Computed values

r2SCAN run on O vacancy with added 2 Cl near the interface of SiO2 on Si(001) (model 2), 0.8 angstroms inside the silicon from interface 1 (remark: one site in one model; includes a wider rearrangement of the stack; not checked against measurements) finished: energy released on binding 2 free Cl atoms at constant charge 0 = 5.62 eV, energy to remove 2 Cl atoms to the free-atom limit, Fermi level at the top of the Si valence band = 5.62 eV, energy to remove 2 Cl atoms to the free-atom limit, Fermi level at the Si midgap = 5.62 eV, binding energy of 2 Cl atoms with respect to free atoms, positive for bound, Fermi level at the Si conduction-band edge = 5.62 eV